DFT results

formula; space group; system; functional; remark; result
Y2Pt6B; #225; -; r²SCAN; -; "density 15.34 g cm⁻³; mean nearest-neighbour distance 2.332 Å; unit-cell parameter a 8.380 Å; average distance from the Y site to its 12 nearest neighbors 2.963 Å"
Fr2HfF6; #164; -; GGA-PBEsol; -; enthalpy of formation -3.5 eV/atom
ordered TaRhAs0.75P0.25; #6; -; HSE; -; enthalpy of formation -0.8 eV/atom
Mg2Hf2Pt4SbAs3; C2; -2.4% biaxial strain in the (001) plane, other dimensions held; revM06; doubtful; calculated band gap 0.9 eV
Ti4Rh4Bi3As; #215; -; HSE; -; "density 9.527 g cm⁻³; mean nearest-neighbour distance 2.610 Å; unit-cell parameter a 6.104 Å; average distance from the Bi site to its 4 nearest neighbors 2.679 Å"
gadolinium disulfide; #14; -; r²SCANh; doubtful: the step to a band edge, which was taken from another method's bands, may not hold here; calculated band gap 0.7 eV
Sr3Ga; #123; -; GGA-PBEsol; -; enthalpy of formation -0.2 eV/atom
Hg4Mg2SeTe5; #8; -; GGA-PBEsol; -; enthalpy of formation -0.4 eV/atom
Pb2HgSe2Te; #8; -; GGA-PBEsol; -; "Hill-averaged shear modulus G_H 17.84 GPa; Young's modulus E in the Hill approximation 45.30 GPa; Poisson's ratio (Voigt–Reuss–Hill average) 0.269; v_L (polycrystal) 2.577 km s⁻¹; aggregate shear-wave velocity V_S 1.448 km s⁻¹; Debye temperature derived from elastic moduli 155.6 K"
Mg3Al2P4; #15; at 6 GPa; evGW0@r²SCAN; -; calculated minimum direct band gap 2.164 eV
RbPrSe2; #166; at 1 GPa; mBEEF; -; net magnetization 0.5 μB per atom
KHgF3; #221; -; vdW-DF3-opt2; -; "Hill-averaged shear modulus G_H 12.23 GPa; Young's modulus E in the Hill approximation 34.23 GPa; elastic stiffness coefficient c11 98.21 GPa; elastic stiffness coefficient c12 36.28 GPa; elastic stiffness coefficient c44 5.80 GPa"